formula & symmetry & case & functional & remark & result \\
\hline
monoclinic HfO₂ & #14 & substitutional Rh impurity at the Hf site (RhHf), charge -2, spin 1/2, about C1 symmetry, nucleus: O with 3 Hf at 2.08 to 2.14 Å, 2.54 Å from the atom with the most spin & DD-PBE0 on HSE06 geometries & the sign means little, as η is near 1 & ¹⁷O CQ -0.73 MHz \\
ordered Hf₀.₅Zr₀.₅O₂ & #7 & substitutional Al impurity at the Zr site complexed with a substitutional Ti impurity at the Hf site (AlZr–TiHf), polar orthorhombic phase, Hf and Zr in alternate (001) planes, charge -2, spin 1/2, about C1 symmetry, nucleus: O with 1 Ti at 2.11 Å, 2 Zr at 2.15 to 2.31 Å and 1 Hf at 2.18 Å, 2.11 Å from the atom with the most spin & r2SCAN on HSE06 geometries & - & ¹⁷O CQ -1.04 MHz; atomic spin population (Voronoi partitioning) 0.017 electrons \\